Al(CH₃)₃ on acac-precovered Rh(111) (1.9 acac/nm²), 1.57 nm² cell, acac: acetylacetonate / rev-vdW-DF2 (remark: an adsorbed state may be short-lived) / d(Al_ads–Rh_surf), shortest: 2.43 angstrom / d(C_ads–Rh_surf), shortest: 2.16 angstrom / r_max(Al–C), adsorbate-internal bonds: 2.29 angstrom